DFT results

| Crystal | System | Theory | Summed spin population Σρ(Al) [electrons] | Summed spin population Σρ(Ca) [electrons] | Summed spin population Σρ(N) [electrons] | Summed spin population Σρ(Ti) [electrons] |
|---|---|---|---|---|---|---|
| wurtzite AlN | Ca_Al-Ti_Al pair, spin-1/2 center with charge -1, near-Cs symmetry | r2SCAN on HSE06 geometries | 0.06 | 0.00 | 0.09 | 0.85 |